Within HSE06 hybrid DFT, a Si dangling bond (backed by three C) with Al in place of the Si near the interface of SiO2 on the polar faces of 4H-SiC (0.8 Å into the 4H-SiC from interface 1, the Si face, (0001), of 4H-SiC against SiO2) (remark: one site in one model; one charge is only metastable; this method missed its lab check) is found to have an E_t − E_v (0/-1), 4H-SiC of 3.62 eV.